{"compound": "ZnAlGaSe2S2", "space_group": "P222", "method": "MS1", "enthalpy of mixing ΔH_mix from the P-42m end members ZnGa₂Se₂S₂ and ZnAl₂Se₂S₂ [meV per atom]": 1.121}